monoclinic Na4AlHfSi2O8(PO4) (space group Cc, no. 9) by PBE0 -> calculated Eg 6.79 eV
monoclinic titanium niobium telluride TiNb2Te6 (space group C2/m, no. 12) by r²SCAN+D4 -> bulk modulus B0 27 GPa
tetragonal Cu2GaBSe4 (space group I-4, no. 82), (102) face by r²SCAN+rVV10 -> surface energy γ 0.58 J m⁻²
orthorhombic CuSbSe (space group Pnma, no. 62) by r²SCAN+rVV10 -> volume per atom 24.4 Å3/atom
triclinic Au(SeO3)Br (space group P-1, no. 2) by r²SCAN+rVV10 -> mass per unit volume 6.12 g cm⁻³, decomposition energy (negative if stable) -9 meV/atom, crystal binding energy relative to isolated atoms 3.25 eV per atom
Hf3Zr2Si4 (space group P41212) by r2SCAN meta-GGA -> magnetic moment 0.00 μ_B/atom
tetragonal intermetallic Pt2CuIn (space group P4/mmm, no. 123) by r2SCAN meta-GGA -> r.m.s. velocity on the Fermi surface 7.92 10⁵ m/s, plasma frequency along the a axis 4.61 eV, plasma energy along the b direction 4.61 eV, ωp,c 6.22 eV
tetragonal Ga16Ge8OS7 (space group I-4, no. 82), (112) face by r2SCAN meta-GGA -> surface energy γ 0.72 J m⁻²
Cu2ZnSiSeS3 (space group Cm), (001) surface by r2SCAN meta-GGA -> surface energy γ 0.47 J m⁻²
B20 TcSi by r2SCAN meta-GGA -> formation energy per atom -0.52 eV per atom
tetragonal niobium chromium silicide Nb4CrSi3 (space group I4/mcm, no. 140) by r2SCAN meta-GGA -> formation energy per atom -0.64 eV per atom
tetragonal lanthanum gold telluride La5AuTe4 (space group I4/m, no. 87) by r²SCAN+rVV10 -> formation energy per atom -1.64 eV per atom
Sn2SeS (space group Pmc21) by r²SCAN+rVV10 -> modulus of rigidity (G) 21 GPa, Young's modulus 51 GPa
Li5ICl4 (space group R-3m), (10-14) surface by r2SCAN meta-GGA -> surface energy γ 0.14 J m⁻²
orthorhombic Mg(OH)F (space group Pnma, no. 62) by r²SCAN+rVV10 -> formation energy per atom -2.66 eV per atom
orthorhombic Tb4PTe3 (space group Cmmm, no. 65) by r2SCAN meta-GGA -> bulk modulus B0 70 GPa